Simulation summary

MACE-MPA-0+D3(BJ) (machine-learned potential) run on hexagonal Na3AgC2O6 (space group P-6m2, No. 187) (remark: doubtful: the cell and its end members may not have kept one structure) finished: excess enthalpy over a mechanical mixture of P63/mmc Na2CO3 and P63/mmc Ag2CO3 = -9.265 meV/atom
DFT (PBE) run on hexagonal NaAgCO3 (space group P63/mmc, No. 194) (remark: doubtful: the cell and its end members may not have kept one structure) finished: excess enthalpy over a mechanical mixture of P63/mmc Na2CO3 and P63/mmc Ag2CO3 = -25.65 meV/atom